First-principles data

compound & symmetry & system & method & electron affinity χ [eV] \\
\hline
HgO & P3221, trigonal & (11-20) surface plane, HgO2-terminated, with 2 Hg beneath, from the bulk band edges & HSE06 & 4.61 \\
Ca2B2O5 & P21/c, monoclinic & (1 0 -4) surface plane, O-terminated, with 2 O beneath, from the bulk band edges & HSE06 & 0.50 \\